DFT results

Mg-Ge co-doped wurtzite AlN with 4.17% Mg and 4.17% Ge on the cation sites, σ = 0, single SQS configuration, Al44Mg2Ge2N48 | r2SCAN+rVV10 | calculated density: 3.390 g/cc | effective polar phonon frequency perpendicular to c: 669 cm-1 | effective polar-mode frequency along the c-axis: 615 cm-1
cubic ZrN (Fm-3m, cubic), random vacancies on the Zr sublattice, defect-to-lattice-site ratio 2.9:100, corresponding to 6% of the zirconium positions | DFT (PBEsol) | theoretical density: 7.08 g/cc | volume change relative to the perfect crystal with the same number of lattice sites (uncertainty at least 0.5 percentage points): -0.7 %
cubic W (Im-3m, cubic), C atoms dispersed at random in the lattice interstices, concentration of 12.0 per 100 host sites | DFT (PBEsol) | theoretical density: 18.7 g/cc | volume change relative to the perfect crystal with the same number of lattice sites (uncertainty at least 0.5 percentage points): 6.2 %
Mo3Si (Pm-3n), antisite disorder, long-range order parameter 0.75, where 1 is ordered and 0 random | DFT (PBEsol) | theoretical density: 9.08 g/cc | volume change relative to the perfect crystal with the same number of lattice sites (uncertainty at least 0.5 percentage points): 1.4 %
calcium-doped HfO2, monoclinic P21/c polymorph, 9.38% cation-site substitution, 4.69% of O sites vacant as compensation, σ = 0, single SQS configuration, Hf29Ca3O61 | r2SCAN+rVV10 | calculated density: 9.348 g/cc | effective frequency of the polar phonons: 340 cm-1
tetragonal (P42/nmc) Hf0.5Zr0.5O2 with Ca on 3.12% of the cation sites and compensating vacancies on 1.56% of the O sites, clamped to the polar phase's (001) plane at -1% biaxial strain, in its own lowest orientation, one quasi-random Zr16Hf15CaO63 cell | r2SCAN+rVV10 | calculated density: 8.136 g/cc | effective frequency of the polar phonons: 200 cm-1
(Ge, Ti)-codoped t-ZrO2 (P42/nmc) with dopants on 3.12% and 3.12% of cation sites, respectively, σ = 0, single SQS configuration, Zr30GeTiO64 | r2SCAN+rVV10 | calculated density: 6.018 g/cc
amorphous Cu20Al80 (a-Cu20Al80), melt-and-quench method | DFT (PBEsol) (remark: a learned potential made the glass) | mass per unit volume: 3.63 g/cc
amorphous Co20Si80 (a-Co20Si80), melt-and-quench method | DFT (PBEsol) (remark: not fully relaxed; a learned potential made the glass) | mass per unit volume: 3.93 g/cc
polar orthorhombic (Pca21) ZrO2 with Ge on 6.25% of the cation sites, (111) film at +1% biaxial strain, one quasi-random Zr30Ge2O64 cell | r2SCAN+rVV10 | calculated density: 5.938 g/cc | effective frequency of the polar phonons: 283 cm-1
hexagonal Ru (P63/mmc, hexagonal), C atoms dispersed at random in the lattice interstices, concentration of 6.2 per 100 host sites | DFT (PBEsol) | theoretical density: 12.3 g/cc | volume change relative to the perfect crystal with the same number of lattice sites (uncertainty at least 0.5 percentage points): 3.6 %
polar orthorhombic (Pca21) ZrO2 with Y on 6.25% of the cation sites and compensating vacancies on 1.56% of the O sites, (111) film at -1% biaxial strain, one quasi-random Zr30Y2O63 cell | r2SCAN+rVV10 | calculated density: 6.004 g/cc | effective frequency of the polar phonons: 305 cm-1
monoclinic (P21/c) Hf0.5Zr0.5O2 with La on 6.25% of the cation sites and compensating vacancies on 1.56% of the O sites, clamped to the polar phase's (001) plane at -1% biaxial strain, in its own lowest orientation, one quasi-random Hf15Zr15La2O63 cell | r2SCAN+rVV10 | calculated density: 8.017 g/cc | effective frequency of the polar phonons: 343 cm-1
lutetium-doped ZrO2, monoclinic P21/c polymorph, 6.25% cation-site substitution, 1.56% of O sites vacant as compensation, in-plane cell vectors of the polar phase's (111) plane scaled by +2% biaxial strain, own orientation of lowest energy, one special quasi-random Zr30Lu2O63 cell | r2SCAN+rVV10 | calculated density: 6.219 g/cc | effective frequency of the polar phonons: 337 cm-1
Be-Ge co-doped wurtzite GaN with 8.33% Be and 8.33% Ge on the cation sites, σ = 0, single SQS configuration, Ga40Be4Ge4N48 | r2SCAN+rVV10 | calculated density: 5.969 g/cc | effective polar phonon frequency perpendicular to c: 558 cm-1 | effective polar-mode frequency along the c-axis: 530 cm-1
monoclinic (P21/c) HfO2 with La on 6.25% of the cation sites, Sc on 6.25% of the cation sites and compensating vacancies on 3.12% of the O sites, stress-free, one quasi-random Hf28La2Sc2O62 cell | r2SCAN+rVV10 | calculated density: 9.495 g/cc | effective frequency of the polar phonons: 323 cm-1
polar orthorhombic ZrO2 (space group 29) with cation-site Cd at 3.12% and compensating O vacancies on 1.56% of the O sublattice, σ = 0, single SQS configuration, Zr31CdO63 | r2SCAN+rVV10 | calculated density: 6.022 g/cc | effective frequency of the polar phonons: 303 cm-1
Ta (Im-3m), randomly placed interstitial H atoms, 3.0 per 100 lattice sites | DFT (PBEsol) | theoretical density: 17.1 g/cc | volume change relative to the perfect crystal with the same number of lattice sites (uncertainty at least 0.5 percentage points): 0.5 %
cubic Ni3Si (Pm-3m, cubic), silicon atoms randomly occupying nickel lattice sites, defect-to-lattice-site ratio 5.8:100, corresponding to 8% of the nickel positions | DFT (PBEsol) | theoretical density: 7.79 g/cc | volume change relative to the perfect crystal with the same number of lattice sites (uncertainty at least 0.5 percentage points): 1.5 %
tetragonal (P42/nmc) HfO2:La with La at a cation-site fraction of 6.25% and compensating V_O at an O-site fraction of 1.56%, σ = 0, single SQS configuration, Hf30La2O63 | r2SCAN+rVV10 (remark: the tetragonal cell is distorted, and is tetragonal only on average) | calculated density: 10.230 g/cc | effective frequency of the polar phonons: 210 cm-1
solid Cu(C8H14NO)2 (C8H14NO has SMILES CC([O-])=CC(C)=NC(C)C), molecular crystal, space group C2/c, 2 formula units per primitive cell | rev-vdW-DF2 | crystal density: 1.319 g/cc | unique-axis length: 9.805 Å | Γ-point frequency of the lowest optical branch: 30 cm-1
orthorhombic PtSi (Pnma, orthorhombic), silicon atoms randomly occupying platinum lattice sites, defect-to-lattice-site ratio 6.0:100, corresponding to 12% of the platinum positions | DFT (PBEsol) (remark: the perfect host distorts too; many defects may have changed form on relaxing) | theoretical density: 11.1 g/cc | volume change relative to the perfect crystal with the same number of lattice sites (uncertainty at least 0.5 percentage points): 1.4 %
solid Cd2(S2CNEt2)4, molecular crystal, sp. gr. P21/c, Z(primitive) = 2 | rev-vdW-DF2 | crystal density: 1.708 g/cc | unique-axis length: 10.741 Å | Γ-point frequency of the lowest optical branch: 22 cm-1
solid Ga(iPr-amd)2Cl, molecular crystal, sp. gr. C2/c, Z(primitive) = 2 | rev-vdW-DF2 | crystal density: 1.338 g/cc | unique-axis length: 12.719 Å
Zn-Zr co-doped wurtzite AlN with 16.7% Zn and 16.7% Zr on the cation sites, (0001) film, in-plane biaxial strain -2%, a single quasi-random Al32Zn8Zr8N48 configuration | r2SCAN+rVV10 | calculated density: 4.343 g/cc | effective polar phonon frequency perpendicular to c: 595 cm-1 | effective polar-mode frequency along the c-axis: 494 cm-1
cubic AlLi (Fd-3m, cubic), lithium atoms randomly occupying aluminum lattice sites, defect-to-lattice-site ratio 6.2:100, corresponding to 12% of the aluminum positions | DFT (PBEsol) | theoretical density: 1.65 g/cc | volume change relative to the perfect crystal with the same number of lattice sites (uncertainty at least 0.5 percentage points): -0.3 %
Ce-substituted ZrO2 with the tetragonal P42/nmc structure and an Ce cation fraction of 6.25%, in-plane cell vectors of the polar phase's (001) plane scaled by 0% biaxial strain, own orientation of lowest energy, one special quasi-random Zr30Ce2O64 cell | r2SCAN+rVV10 | calculated density: 6.113 g/cc | effective frequency of the polar phonons: 202 cm-1
Mg-Ti co-doped wurtzite GaN with 8.33% Mg and 8.33% Ti on the cation sites, (0001) film, in-plane biaxial strain 0%, a single quasi-random Ga40Mg4Ti4N48 configuration | r2SCAN+rVV10 | calculated density: 5.641 g/cc | effective polar phonon frequency perpendicular to c: 547 cm-1 | effective polar-mode frequency along the c-axis: 508 cm-1
solid Cu2(C7H12N3)2 (C7H12N3 has SMILES C1CN=C2[N-]CCCN2C1), molecular crystal, sp. gr. P21/c, Z(primitive) = 2 | rev-vdW-DF2 | crystal density: 1.752 g/cc | unique-axis length: 12.288 Å | Γ-point frequency of the lowest optical branch: 27 cm-1
(In, Nb)-codoped t-HfO2 (P42/nmc) with dopants on 12.5% and 12.5% of cation sites, respectively, σ = 0, single SQS configuration, Hf24In4Nb4O64 | r2SCAN+rVV10 (remark: the tetragonal cell is distorted, and is tetragonal only on average) | calculated density: 9.521 g/cc | effective frequency of the polar phonons: 204 cm-1
hexagonal IrAl3 (P63/mmc, hexagonal), random vacancies on the Al sublattice, defect-to-lattice-site ratio 6.2:100, corresponding to 8% of the aluminum positions | DFT (PBEsol) (remark: the perfect host distorts too) | theoretical density: 7.40 g/cc | volume change relative to the perfect crystal with the same number of lattice sites (uncertainty at least 0.5 percentage points): -1.9 %
tetragonal (P42/nmc) ZrO2:Lu with Lu at a cation-site fraction of 12.5% and compensating V_O at an O-site fraction of 3.12%, σ = 0, single SQS configuration, Zr28Lu4O62 | r2SCAN+rVV10 | calculated density: 6.558 g/cc | effective frequency of the polar phonons: 248 cm-1